Task: estimate the HSE06 result for an O vacancy (charge +1; the missing O was bonded to 1 In and 2 Ga; nearest metals Ga at 1.5 Å, Ga at 1.7 Å, In at 2.4 Å, In at 3.4 Å and In at 3.7 Å) in InGaZnO4 quenched into the amorphous state at 270 K ps⁻¹ (remark: not checked against measurements; a learned potential made the glass).
Answer: ΔE vs. the mean of the q+1 and q−1 charge states (state q never stable if ΔE > 0) 1.21 eV